Simulation summary

| compound | symmetry | case | theory | result |
|---|---|---|---|---|
| In₂GaP₃ | No. 44 | - | PET-OMAD-S (machine-learned potential) | cell volume per atom 23.5 Å³/atom |
| ZrTi₂Si₂Ge | No. 65 | under an applied pressure of 15 GPa | PBEsol | calculated bandgap energy 0.00 eV |